Simulation summary

Q: What does r2SCAN give for orthorhombic SnFeCu₃S₅ (No. 21)?
A: The volume is 19.2 Å³/atom.

Task: estimate the r2SCAN+U result for layered FeLiO₂ (No. 166).
Answer: net magnetic moment 0.00 μB/atom

Task: estimate the PBE result for cubic ZnAgMgGd (No. 216).
Answer: computed band gap 0.00 eV

Task: estimate the r2SCAN+U result for Cs3CeF6 (Fm-3m) (remark: the magnetic order is undecided).
Answer: largest atomic moment 0.93 μB, magnetisation 0.04 T and lead of parallel spins over the best other order 0.0 meV per magnetic atom